Ga<sub>4</sub>P<sub>3</sub>Bi (P-43m, No. 215); r²SCAN (remark: without LO-TO splitting); highest zone-center phonon frequency: 331 cm⁻¹
TiNb<sub>2</sub>AlC<sub>2</sub> (P3m1, No. 156); TM (remark: doubtful: it includes the strain energy of another functional's geometry); formation energy: -0.74 eV per atom
PtCu<sub>2</sub>Al<sub>2</sub> (P3m1, No. 156); MS2 (remark: doubtful: it includes the strain energy of another functional's geometry); formation energy: -0.45 eV per atom
SrGaBS4 (P4/nbm); HSE (remark: doubtful); hole mass (harmonic mean over directions): 0.702 m_e